Calculated properties

F diffusion along the Σ11 (113)[1-10] symmetric tilt grain boundary in bcc W by DFT (r2SCAN) (remark: this method missed its lab check) -> solute segregation energy from the preferred site in bulk tungsten (negative for binding) -3.56 eV